## TaNbC2 in P-6m2, Cr substituting for Nb, 1 in 8
PBEsol+DMFT results
largest lasting moment of a d shell in the paramagnet: 1.259 μB
largest instantaneous moment of a d shell: 2.326 μB

## Co2Pt2Ni5 in C2/m, (100) surface, 10.2 Å film
PBEsol+DMFT results
largest lasting moment of a d shell in the paramagnet: 1.817 μB
largest instantaneous moment of a d shell: 1.964 μB

## Ti3InO in Cmcm, neutral vacant O site, supercell size: 30 atoms
PBEsol+DMFT results
largest lasting moment of a d shell in the paramagnet: 0.304 μB
largest instantaneous moment of a d shell: 1.669 μB

## orthorhombic perovskite lanthanum manganite
PBEsol+DMFT results
largest lasting moment of a d shell in the paramagnet: 3.862 μB
largest instantaneous moment of a d shell: 3.997 μB

## TiAl3N4 in I4/mmm
PBEsol+DMFT results
largest lasting moment of a d shell in the paramagnet: 0.366 μB
largest instantaneous moment of a d shell: 1.449 μB
mass enhancement of the quasiparticles: 1.565

## iron in Fm-3m, (111) surface, 9.8 Å thick film
PBEsol+DMFT results
largest lasting moment of a d shell in the paramagnet: 0.963 μB
largest instantaneous moment of a d shell: 2.088 μB
mass enhancement of the quasiparticles: 2.087

## Ca2Pd3Sb2 in C2/m, neutral vacant Pd site (6-fold site), supercell size: 28 atoms
PBEsol+DMFT results
largest lasting moment of a d shell in the paramagnet: 0.016 μB
largest instantaneous moment of a d shell: 0.619 μB

## Hf2ZrNbS8 in P3m1, Cl substituting for S (site 1 of 8), 1 out of 32
PBEsol+DMFT results
largest lasting moment of a d shell in the paramagnet: 0.293 μB
largest instantaneous moment of a d shell: 1.699 μB